DFT results

## TaVO4 in P21/c
PET-OMat-S (machine-learned potential) results
shear modulus (Hill average): 98.92 GPa
Young's modulus (Hill average): 255.7 GPa
Poisson's ratio (Hill average): 0.292
longitudinal speed of sound in a polycrystal: 6.905 km/s
transverse speed of sound in a polycrystal: 3.740 km/s
elastic Debye temperature: 549.2 K

## InGa2PBi2 in I-4m2, +1% uniaxial strain along [100]
SevenNet-0 (machine-learned potential) results
volume: 30.3 Å³/atom

## monoclinic HgZn5S6 (mercury zinc sulfide) in Pm, no. 6, keeping the HgZn5Se6 lattice
HSE06@PBE results
computed band gap: 1.89 eV

## MgO in Fm-3m, +4.5% biaxial strain in the (111) plane, other dimensions held
LDA results
computed band gap: 3.75 eV
experimental value: unstrained MgO (magnesia, Fm-3m): band gap 7.8 eV